{"compound": "amorphous In-Zn mixed oxide with a molar In-to-Zn ratio of 1:3", "system": "O atom (bonded to 4 Zn; 3.99 Å from the defect) at an O vacancy holding two H (charge 0; as two H on metals; the missing O was bonded to 1 In and 3 Zn; nearest metals Zn at 2.1 Å, Zn at 2.1 Å, Zn at 2.3 Å, In at 2.3 Å and Zn at 3.2 Å)", "method": "HSE06 on r²SCAN geometries", "remark": "such values missed their lab check; a learned potential made the glass", "C_Q(¹⁷O) [MHz]": 3.99}
{"compound": "In-Ga-Zn oxide (amorphous, 1:1:4 metal atomic ratio)", "system": "O atom (bonded to 2 Ga and 2 Zn; to 2 Ga and 1 Zn without the defect; 3.58 Å from the defect) at an O vacancy (charge +2; the missing O was bonded to 1 Ga and 3 Zn; nearest metals Zn at 2.2 Å, Zn at 2.4 Å, Ga at 2.4 Å, Zn at 2.6 Å and Ga at 3.1 Å)", "method": "HSE06 on r²SCAN geometries", "remark": "such values missed their lab check; a learned potential made the glass", "C_Q(¹⁷O) [MHz]": 4.09}
{"compound": "In-Ga-Zn oxide (amorphous, 2:2:1 metal atomic ratio)", "system": "O atom (bonded to 4 In at 2.07 to 2.47 Å), defect-free, quenched sample 1", "method": "r²SCAN with semicore states", "remark": "such values missed their lab check; a learned potential made the glass; the sign means little, as η is near 1", "C_Q(¹⁷O) [MHz]": 3.51}
{"compound": "amorphous In-Zn mixed oxide with a molar In-to-Zn ratio of 1:2", "system": "O atom (bonded to 4 In; 3.68 Å from the defect) at interstitial H (charge -1; as a hydroxyl; nearest metals Zn at 2.3 Å, Zn at 2.4 Å, Zn at 2.5 Å, In at 2.8 Å and Zn at 3.0 Å)", "method": "r2SCAN", "remark": "such values missed their lab check; a learned potential made the glass; metals trap two of the electrons, and in HSE06 such forms are almost never as stable as charge +1", "C_Q(¹⁷O) [MHz]": 4.59, "asymmetry parameter of the nuclear quadrupole interaction": 0.30}
{"compound": "InGaZnO4 in a low-density amorphous state at 4.75 g/cm³", "system": "O atom (neighbours Ga at 1.88 Å (which has 4 O), In at 2.07 Å (5 O), In at 2.12 Å (5 O); 2.76 Å from the defect) at an O vacancy holding one H (charge +1; as H on metal; the missing O was bonded to 2 Ga and 1 Zn; nearest metals Zn at 2.0 Å, Ga at 2.5 Å, Ga at 3.3 Å, In at 3.6 Å and In at 3.7 Å)", "method": "r2SCAN", "remark": "such values missed their lab check; a learned potential made the glass; includes a lasting rearrangement of the glass", "C_Q(¹⁷O) [MHz]": 5.46, "asymmetry parameter of the nuclear quadrupole interaction": 0.46}
{"compound": "amorphous In-Ga oxide (In:Ga = 1:2)", "system": "O atom (bonded to 3 In and 1 Ga at 1.94 to 2.27 Å), defect-free, quenched sample 2", "method": "r2SCAN", "remark": "such values missed their lab check; a learned potential made the glass", "C_Q(¹⁷O) [MHz]": -2.19, "asymmetry parameter of the nuclear quadrupole interaction": 0.82}
{"compound": "In-Ga-Zn oxide (amorphous, 1:1:2 metal atomic ratio)", "system": "O atom (bonded to 1 In and 2 Ga; 2.40 Å from the defect) at an O vacancy (charge +2; the missing O was bonded to 1 Ga and 2 Zn; nearest metals Zn at 1.9 Å, Zn at 2.1 Å, Ga at 2.6 Å, Ga at 3.1 Å and Zn at 3.2 Å)", "method": "LAK on r²SCAN geometries", "remark": "such values missed their lab check; a learned potential made the glass", "C_Q(¹⁷O) [MHz]": -4.67}
{"compound": "amorphous In-Zn mixed oxide with a molar In-to-Zn ratio of 5:1", "system": "O atom (bonded to 3 In at 2.05 to 2.12 Å), defect-free, quenched sample 1", "method": "LAK on r²SCAN geometries", "remark": "such values missed their lab check; a learned potential made the glass", "C_Q(¹⁷O) [MHz]": 3.00}
{"compound": "In-Ga-Zn oxide (amorphous, 1:2:1 metal atomic ratio)", "system": "O atom (bonded to 1 In and 2 Ga; 3.36 Å from the defect) at an O vacancy (charge 0; the missing O was bonded to 3 In and 1 Ga; nearest metals In at 1.3 Å, Ga at 2.0 Å, In at 2.4 Å, In at 2.5 Å and Zn at 3.1 Å)", "method": "LAK on r²SCAN geometries", "remark": "such values missed their lab check; a learned potential made the glass", "C_Q(¹⁷O) [MHz]": 4.76}
{"compound": "amorphous Ga-Zn mixed oxide with a molar Ga-to-Zn ratio of 2:1", "system": "O atom (bonded to 3 Ga; 2.22 Å from the defect) at an O vacancy holding one H (charge -1; as H on metal; the missing O was bonded to 3 Ga; nearest metals Ga at 1.4 Å, Ga at 1.6 Å, Ga at 2.2 Å, Ga at 3.4 Å and Zn at 3.4 Å)", "method": "LAK on r²SCAN geometries", "remark": "such values missed their lab check; a learned potential made the glass; metals trap two of the electrons, and in HSE06 such forms are almost never as stable as charge +1", "C_Q(¹⁷O) [MHz]": 5.78}
{"compound": "amorphous In-Ga-Zn oxide (In:Ga:Zn = 2:1:1)", "system": "O atom (bonded to 3 In and 1 Ga at 1.95 to 2.45 Å), defect-free, quenched sample 7", "method": "r²SCAN with semicore states", "remark": "such values missed their lab check; a learned potential made the glass", "C_Q(¹⁷O) [MHz]": 2.73}
{"compound": "In-Ga-Zn oxide (amorphous, 10:1:1 metal atomic ratio)", "system": "O atom (bonded to 4 In; 2.99 Å from the defect) at interstitial H (charge -1; as H on metal; nearest metals In at 1.8 Å, In at 2.1 Å, In at 2.8 Å, In at 2.8 Å and In at 2.8 Å)", "method": "LAK on r²SCAN geometries", "remark": "such values missed their lab check; a learned potential made the glass; usually not the lowest form at this charge", "C_Q(¹⁷O) [MHz]": -2.11}